First-principles data

| Crystal | Symmetry | Case | Functional | Remark | Result |
|---|---|---|---|---|---|
| tetragonal NiCu₃Al | I4mm | at 2.5 GPa | DFT (PBEsol) | - | density of states within about 0.2 eV of the Fermi energy 0.436 states/eV per atom |
| hexagonal CeZnCd | P6₃/mmc | on the lattice of CeZnIn | r2SCAN meta-GGA | - | density of states within about 0.2 eV of the Fermi energy 1.482 states/eV per atom; spin polarization near EF 67.06 %; maximum site-projected spin moment 1.077 Bohr magnetons |
| HfTi4MoSi4 | P4/m | -1.2% uniaxial strain along [110] | r2SCAN meta-GGA | - | density of states within about 0.2 eV of the Fermi energy 0.443 states/eV per atom; E_strain 1.997 meV per atom; applied uniaxial stress (σ > 0 for tension) -3.179 GPa |
| orthorhombic Fe₅Cd | Cmmm | - | vdW-DF-cx | - | density of states within about 0.2 eV of the Fermi energy 0.764 states/eV per atom; spin polarization near EF -19.00 %; maximum site-projected spin moment 2.464 Bohr magnetons |
| L12 TaCo₃ | Pm3̄m | +3% uniaxial strain along [111], other dimensions held | rMS-RPBEl | - | density of states within about 0.2 eV of the Fermi energy 0.687 states/eV per atom; average Fermi velocity 2.905 10⁵ m/s; E_strain 15.69 meV per atom; applied uniaxial stress (σ > 0 for tension) 14.11 GPa |
| trigonal SrLaZn₂Si₂ | P3̄m1 | - | SG4 | - | density of states within about 0.2 eV of the Fermi energy 0.433 states/eV per atom |
| tetragonal V₂Si | I4/mmm | - | rSCAN | - | density of states within about 0.2 eV of the Fermi energy 0.511 states/eV per atom; average Fermi velocity 3.584 10⁵ m/s |
| tetragonal Nb₃B₂ | P4/mbm | +3% uniaxial strain along [110] | WC | - | density of states within about 0.2 eV of the Fermi energy 0.274 states/eV per atom |
| NpAu2Ge2 | I4/mmm | +0.75% uniaxial strain along [100] | r2SCAN meta-GGA | not the ground state; doubtful: the cells may be in different spin or electronic states, so their differences needn't come from the stated change | density of states within about 0.2 eV of the Fermi energy 1.275 states/eV per atom; spin polarization near EF 80.16 %; maximum site-projected spin moment 3.927 Bohr magnetons; E_strain 74.63 meV per atom; applied uniaxial stress (σ > 0 for tension) 0.690 GPa |
| hexagonal BaNbAs₂ | P6₃/mmc | - | DFT (PBEsol) | - | density of states within about 0.2 eV of the Fermi energy 0.591 states/eV per atom |
| tetragonal CoNiCu | P4/nmm | - | PBEsol+SOC | - | density of states within about 0.2 eV of the Fermi energy 0.912 states/eV per atom; maximum site-projected spin moment 1.660 Bohr magnetons; maximum absolute local orbital moment 0.076 Bohr magnetons |
| tetragonal MgHfPtZn | P4₂/mmc | +2.4% biaxial strain in the (001) plane | mBEEF | - | density of states within about 0.2 eV of the Fermi energy 0.437 states/eV per atom; E_strain 4.022 meV per atom; average in-plane stress (tensile positive) 1.176 GPa |